Simulation summary

Compound & Space group & System & Method & Result \\
\hline
Ni3Ti-type TiPt$_3$ & - & point defect $\mathrm{Ag_{Ti}}$ (site 1 of 2), substituted fraction x = 1/8 & DFT-PBEsol & substitutional energy 4.0 eV \\
rhombohedral Mo$_6$Ni$_7$ (10-11) & R-3m, #166 & d$_{slab}$ = 4.0 Å & DFT (r2SCAN) & theoretical electronic band gap 0.0 eV \\